Simulation summary

La2Sn3Bi3 (Pmmm)
functional: r2SCAN+rVV10
formation energy per atom: -0.60 eV atom⁻¹

Li2CdSnS4 (Pmn2_1)
functional: Boltzmann equation in r2SCAN+rVV10
fraction of the phonon thermal conductivity carried by interband tunneling at 300 K (r2SCAN BTE): 2.05 %
κL anisotropy (max/min) at 300 K from the r²SCAN phonon BTE: 2.38
smallest principal value of the lattice thermal conductivity tensor at 300 K from the Boltzmann transport equation with r²SCAN: 3.13 W/m·K
mean relative phonon linewidth at 300 K (BTE, r2SCAN): 1.30 %
average κL at 300 K (BTE, r2SCAN): 5.31 W/m·K